Simulation summary

pristine Cu(111), surface Cu atom (bonded to H and 9 Cu, and to Si of the adsorbate; 0.1 Å above the adsorbate-free surface's top heavy atom) beside intact adsorbed Si2H6, surface coverage 1.14 nm⁻² | r2SCAN ΔSCF on r2SCAN+rVV10 geometries (remark: its lab check passed, but had no case like this; partly dissociated, with a bond stretched by over 18%; at best metastable, as a reacted form is lower) | core-level Cu 2p3/2 binding energy (from the Fermi level, calibrated to one measured line): 933.00 eV | core-level Cu 2p3/2 binding-energy shift (relative to the substrate's own line): 0.20 eV | initial-state part of the Cu 2p3/2 shift (relative to the substrate's own line): 0.19 eV | final-state (screening) part of the Cu 2p3/2 shift (relative to the substrate's own line): 0.01 eV